Simulation summary

Within r²SCAN+rVV10, CaC₂ (I4/mmm, tetragonal) is found to have a heat of formation of -0.1 eV atom⁻¹. As measured, CaC2 (I4/mmm) has a formation enthalpy of -62.7 kJ/mol, or -0.217 eV/atom (298 K).
Within HSE06, CsTaP₂O₈ (C2/m, monoclinic) is found to have a heat of formation of -2.6 eV atom⁻¹.
Within r2SCAN, AgSm₃N (Imma, orthorhombic) is found to have a heat of formation of -0.8 eV atom⁻¹.
Co₂TaB₂ (C2/m, monoclinic) was studied in r2SCAN, where its heat of formation equals -0.4 eV atom⁻¹.
Within r2SCAN, TiZrN (Pmmn, orthorhombic) is found to have a heat of formation of -1.3 eV atom⁻¹.
Ir₂Tm₃Si₃ (Cmcm, orthorhombic) was studied in r2SCAN, where its heat of formation equals -1.1 eV atom⁻¹.
Within r2SCAN, TcSn₇Ga₁₆O₃₂ (Cm, monoclinic) is found to have a heat of formation of -1.8 eV atom⁻¹.
Within r²SCAN+rVV10, InCu₃O₆ (Cmmm, orthorhombic) is found to have a heat of formation of -0.9 eV atom⁻¹.
Within r2SCAN, Dy₄LiSe₅ (I4/m, tetragonal) is found to have a heat of formation of -2.0 eV atom⁻¹.
Within r2SCAN, In₃AsO₇ (C222₁, orthorhombic) is found to have a heat of formation of -1.7 eV atom⁻¹.
Mg3Pd3Zn2 (Immm) was studied in r2SCAN, where its heat of formation equals -0.6 eV atom⁻¹.
Within r2SCAN, 1T-PdSe₂ (P-3m1, trigonal) is found to have a heat of formation of -0.3 eV atom⁻¹.
GaLa₃OS₅ (Pnma, orthorhombic) was studied in HSEsol, where its heat of formation equals -2.3 eV atom⁻¹.
Y₄C₃ (I-43d, cubic) was studied in r2SCAN, where its heat of formation equals -0.4 eV atom⁻¹.
Within r2SCAN, YGa₇B₈F₃₂ (I-42m, tetragonal) is found to have a heat of formation of -2.7 eV atom⁻¹.
Sn₉S₈C₇N₈F₈ (Cm, monoclinic) (ISPIN = 1) was studied in HSE06+D3, where its heat of formation equals -0.5 eV atom⁻¹.
Within r²SCAN+U, SnTi₂O₆ (C2/m, monoclinic) is found to have a heat of formation of -2.7 eV atom⁻¹.
BaO₄ (C2/c, monoclinic) was studied in r²SCAN+rVV10, where its heat of formation equals -1.3 eV atom⁻¹.
V2C (P-3m1) was studied in r²SCAN+rVV10, where its heat of formation equals -0.6 eV atom⁻¹. Experimentally, V2C (phase not stated) has a formation enthalpy of -146 kJ/mol (298 K).
Ta2Ga (P42/mnm) was studied in r2SCAN, where its heat of formation equals -0.3 eV atom⁻¹.
Within r²SCANh, Al₂₄Ga₇ScN₃₂ (Cm, monoclinic) is found to have a heat of formation of -1.4 eV atom⁻¹.
Within r2SCAN, RbZn11 (I41/amd) is found to have a heat of formation of 0.0 eV atom⁻¹.
Bi₃LuO₆ (R-3, rhombohedral) was studied in r2SCAN, where its heat of formation equals -1.9 eV atom⁻¹.
Ca₇SbSi₈Te₈O₄₈ (P1, triclinic) was studied in r²SCANh, where its heat of formation equals -2.2 eV atom⁻¹.